Computed values

HSE06 run on Zr-Rh-Cu compound ZrRh₂Cu (Fm3̄m, no. 225) (remark: without LO-TO splitting) finished: top zone-centre optical mode = 179 cm-1